Computed values

[LDA] ordered Mg0.5Hg0.25Zn0.25O [P4mm] (remark: doubtful): density of states within about 0.2 eV of the Fermi level = 0.038 states/eV per atom